Computed values

substrate-free ZrO2 film 8 cation layers thick, cut parallel to the (100) plane of the tetragonal P42/nmc crystal, 1 adsorbed NH3 per face per 37 Å² surface unit cell, indices based on a 3.6 × 3.6 × 5.2 Å unit cell
functional: r2SCAN+rVV10
remark: not checked against measurements; it may have no barrier to the lower form; sensitive to the arrangement of H; only metastable
avg. bond length of NH2 bound to 1 cation (higher-E_vac face): 2.04 angstrom
average Bader charge of NH2 bonded to 1 cation on the surface with the higher vacuum level: -0.57 e
average M–O_3c bond length at the higher-vacuum-level surface: 2.10 angstrom
mean net atomic charge from Bader analysis for oxygen bonded to 3 cations at the surface with the higher vacuum energy level: -1.32 e
avg. bond length of OH bound to 1 cation (higher-E_vac face): 1.98 angstrom
average Bader charge of OH bonded to 1 cation on the surface with the higher vacuum level: -0.65 e